BaSrTiSnO6 (F-43m); DFT-PBE (remark: doubtful); mean electron mass: 2.67 electron masses